crystal, symmetry, case, method, remark, result
titanium disilicide (TiSi2), "Cmcm, #63", nitrogen in an interstitial position (N_i), LAK + defect scattering theory, not checked against measurements; another form has nearly the same energy, "average residual resistivity per at.% over crystal directions, dilute limit 42.7 μΩ cm per at.%"
niobium disilicide (NbSi2), "P6222, #180", off-center P on the Nb site, RPBE + defect scattering theory, not checked against measurements, "average residual resistivity per at.% over crystal directions, dilute limit 63.9 μΩ cm per at.%"
moly disilicide (MoSi2), "I4/mmm, #139", substitutional rhodium impurity at the silicon site (RhSi), r2SCAN + defect scattering theory, "not checked against measurements; only the initial slope, as a whole at.% may add far less; may not be converged with the cell's size", "average residual resistivity per at.% over crystal directions, dilute limit 294 μΩ cm per at.%; a-axis residual resistivity per atomic percent in the dilute limit 347 μΩ cm per at.%; dilute-limit defect resistivity per at.% for current along c 188 μΩ cm per at.%"
platinum silicide (Pt2Si), #139, Cl replacing Pt, r2SCAN + defect scattering theory, not checked against measurements, "average residual resistivity per at.% over crystal directions, dilute limit 26.3 μΩ cm per at.%; a-axis residual resistivity per atomic percent in the dilute limit 34.5 μΩ cm per at.%; dilute-limit defect resistivity per at.% for current along c 9.88 μΩ cm per at.%"